Computed values

Within OFR2, HfFeIrIn (F-43m, #216) is found to have an average DOS within approximately ±0.2 eV of the Fermi level of 0.216 states/eV per atom and an average electron speed at the Fermi level of 2.303 10⁵ m/s.
MgTiRhAl (F-43m, #216) was studied in HSE06, where its enthalpy of formation equals -0.7 eV/atom.
Within r2SCAN, RbGaPH (P63mc, #186) is found to have a CBM effective mass of 0.16 m₀.
Within r2SCAN, Ca2BiSb2 (Immm, #71) (+1.2% biaxial strain in the (100) plane) is found to have a lattice constant a of 4.320 Å, a length of lattice vector b of 7.855 Å, a c-axis lattice parameter of 9.102 Å, a ρ of 5.727 g/cm³, a nearest-neighbor distance averaged over all atoms of 3.226 Å and a smallest first-neighbour distance of antimony of 3.129 Å.
BeZnGe2Sb4 (I-4) was studied in r2SCAN, where its ρ equals 5.454 g/cm³, its nearest-neighbor distance averaged over all atoms equals 2.532 Å, its lattice constant a equals 5.988 Å, its c-axis lattice parameter equals 12.00 Å and its average of the 4 shortest interatomic distances from the Sb site equals 2.597 Å.
Within MS-PBEl, NiCd3O4 (Pmmm, #47) is found to have a largest atomic spin magnetic moment of 1.630 Bohr magnetons.
ordered Hf0.5Ti0.5S2 (P-3m1, #164) (+2.4% biaxial strain in the (0001) plane) was studied in r²SCAN0, where its theoretical Eg^dir equals 2.008 eV.
Ag4Au2TaNbS8 (P-4m2, #115) (-3% biaxial strain in the (001) plane) was studied in PBEsol (remark: without LO-TO splitting), where its highest-frequency Γ mode without LO–TO splitting equals 385 1/cm.